DFT results

Calculations on F impurity at the bcc-Mo Σ11(113)[1-10] STGB (A = 0.99 nm² per solute) with r2SCAN meta-GGA (remark: only its sign was checked against measurements) yield a Rice-Wang ΔW_sep per solute, most favorable free-surface site on either side of the fracture (< 0 embrittling) of -3.24 eV and a change in ideal work of separation per area, solute in its most stable free-surface site on either side of -0.53 J/m^2.
With GGA-PBEsol, we obtain for carbon interstitial impurity at the (110) twin interface in MnP-type NiSi (A = 0.68 nm² per solute) (remark: not checked against measurements; the fracture surfaces are metastable) a solute-induced change in the work of separation per solute atom in the Rice-Wang model, solute staying where cleavage leaves it (negative = embrittling) of -0.33 eV.
Calculations on Al substituting for Si at the coincidence interface of Si-terminated CoSi2(111) with β-Si3N4(0001) (one solute atom per 0.49 nm², matched at 4:1 surface cells, rotated by 0°, Si3N4 strained by -1.2% and -1.2%) with r2SCAN meta-GGA (remark: this method missed its lab check; an idealized interface, with no sites tried inside the Si3N4; the fracture surfaces are metastable; includes a transfer of charge that parted faces wouldn't have) yield an effect of solute on work of separation, per solute atom, Rice-Wang (positive = cohesion-enhancing, negative = embrittling), Si3N4-side fracture surface carrying the solute of 1.41 eV and a ΔW_sep/A, solute on the Si3N4 fracture surface of 0.46 J/m^2.
With RPBE, we obtain for Cu (fcc) sigma-9 (114)[1-10] symmetric tilt boundary containing Mn (A = 1.08 nm² per solute) (remark: only its sign in r2SCAN was checked against measurements) a Rice-Wang ΔW_sep per solute, most favorable free-surface site on either side of the fracture (< 0 embrittling) of 0.20 eV.
With GGA-PBEsol, we obtain for Cu at the coincidence-site interface joining Mo(001) to TiN(001) (1 solute per 0.79 nm², 8:9 surface unit cell match, twist angle 45°, TiN strain -0.7% and -0.7%) (remark: the same calculation in r2SCAN missed its lab check; an idealized interface, with no sites tried inside the TiN) a change in Griffith work of interfacial separation per solute atom (Rice-Wang, negative if embrittling), solute on the molybdenum fracture surface of 0.66 eV.
With GGA-PBEsol, we obtain for Cl at the coincidence-site interface joining Cu(001) to TiN(001) (1 solute per 0.83 nm², 13:9 surface unit cell match, twist angle 33.7°, TiN strain 1.5% and 1.5%) (remark: the same calculation in r2SCAN missed its lab check; an idealized interface, with no sites tried inside the TiN; a lower, rearranged form on a fracture surface isn't counted; a lower, rearranged form isn't counted) an effect of solute on work of separation, per solute atom, Rice-Wang (positive = cohesion-enhancing, negative = embrittling), TiN-side fracture surface carrying the solute of -2.22 eV.
Calculations on W substituting for Al at the Σ5 (310)[001] symmetric tilt grain boundary in L12 Al3Sc (one solute atom per 1.06 nm²) with GGA-PBEsol (remark: not checked against measurements) yield a solute-induced change in the work of separation per solute atom in the Rice-Wang model, solute staying where cleavage leaves it (negative = embrittling) of 1.07 eV.
Calculations on P substituting for Si at the coincidence interface of Si-terminated CoSi2(111) with Ta-terminated WC-type TaN(0001) (one solute atom per 0.86 nm², matched at 7:12 surface cells, rotated by 10.9°, TaN strained by -2.2% and -2.2%) with RPBE (remark: the same calculation in r2SCAN missed its lab check; an idealized interface, with no sites tried inside the TaN; the conductor would break within itself first) yield an effect of solute on work of separation, per solute atom, Rice-Wang (positive = cohesion-enhancing, negative = embrittling), TaN-side fracture surface carrying the solute of -0.68 eV.
Calculations on Sn at the coincidence interface of Cu(111) with Al-terminated α-Al2O3(0001) (one solute atom per 0.72 nm², matched at 13:4 surface cells, rotated by 13.9°, Al2O3 strained by -4.2% and -4.2%) with GGA-PBEsol (remark: the same calculation in r2SCAN missed its lab check; an idealized interface, with no sites tried inside the Al2O3; the cell's two interfaces act on each other across the thin layer; the fracture surfaces are metastable) yield a change in Griffith work of interfacial separation per solute atom (Rice-Wang, negative if embrittling), solute on the copper fracture surface of -0.99 eV.
Calculations on Si segregated at the Σ5 (210)[001] symmetric tilt grain boundary in fcc Rh (A = 0.81 nm² per solute) with r2SCAN meta-GGA (remark: only its sign was checked against measurements; the host has moments that may be an artifact) yield a solute-induced change in the work of separation per solute atom in the Rice-Wang model, solute staying where cleavage leaves it (negative = embrittling) of 0.27 eV and a change in work of separation per unit area (solute left in its as-cleaved position) of 0.05 J/m^2.
Calculations on Cl at the Σ11 (113)[1-10] symmetric tilt grain boundary of fcc Ir (A = 0.86 nm² per solute) with r2SCAN meta-GGA (remark: only its sign was checked against measurements) yield a Rice-Wang ΔW_sep per solute, most favorable free-surface site on either side of the fracture (< 0 embrittling) of -5.74 eV and a change in ideal work of separation per area, solute in its most stable free-surface site on either side of -1.07 J/m^2.
Calculations on Pd at the Cu(111)/TaN(0001) coincidence interface with Ta-terminated WC-type TaN (1 solute per 0.66 nm², 4:3 surface unit cell match, twist angle 30°, TaN strain -0.6% and -0.6%) with RPBE (remark: the same calculation in r2SCAN missed its lab check; an idealized interface, with no sites tried inside the TaN; the conductor would break within itself first) yield a change in Griffith work of interfacial separation per solute atom (Rice-Wang, negative if embrittling), solute on the copper fracture surface of 0.08 eV.
Calculations on Nb at the Σ7 symmetric tilt grain boundary with [0001] tilt axis and (21-30) boundary plane in hcp Ru (A = 0.61 nm² per solute) with r2SCAN meta-GGA (remark: only its sign was checked against measurements; the host has moments that may be an artifact) yield a solute-induced change in the work of separation per solute atom in the Rice-Wang model, solute staying where cleavage leaves it (negative = embrittling) of 0.55 eV and a change in work of separation per unit area (solute left in its as-cleaved position) of 0.14 J/m^2.
With RPBE, we obtain for interstitial F at the coincidence interface of Al3Sc(111) with Ti-terminated TiN(111) (one solute atom per 0.87 nm², matched at 1:4 surface cells, rotated by 0°, TiN strained by -3.4% and -3.4%) (remark: the same calculation in r2SCAN missed its lab check; an idealized interface, with no sites tried inside the TiN; the conductor would break within itself first) an effect of solute on work of separation, per solute atom, Rice-Wang (positive = cohesion-enhancing, negative = embrittling), Al3Sc-side fracture surface carrying the solute of -2.05 eV.
Calculations on thorium at the coincidence-lattice interface of iridium (111) with the (0001) face of β-phase Si3N4 (1 solute per 1.60 nm², 25:3 surface unit cell match, twist angle 30°, Si3N4 strain 3.2% and 3.2%) with GGA-PBEsol (remark: the same calculation in r2SCAN missed its lab check; an idealized interface, with no sites tried inside the Si3N4) yield a change in Griffith work of interfacial separation per solute atom (Rice-Wang, negative if embrittling), solute on the iridium fracture surface of 1.20 eV.
With GGA-PBEsol, we obtain for O at the (10-11)[1-210] symmetric tilt grain boundary of hcp Ti (A = 0.78 nm² per solute) (remark: only its sign in r2SCAN was checked against measurements; the host has moments that may be an artifact) a Rice-Wang ΔW_sep per solute, most favorable free-surface site on either side of the fracture (< 0 embrittling) of -0.25 eV.